Formula  Symmetry  Case  Theory  Volume [Å³ per atom]
tetragonal AsB2N  P-4m2  +0.5% biaxial strain in the (001) plane  HISS  9.4
orthorhombic ordered Mg0.75Zn0.25O  Cmmm  -  PBEsol  9.4
trigonal AgCl6SnTl  P312  -  PBEsol  29.6
TiNbCu2Si4  P4mm  -  PBEsol  13.6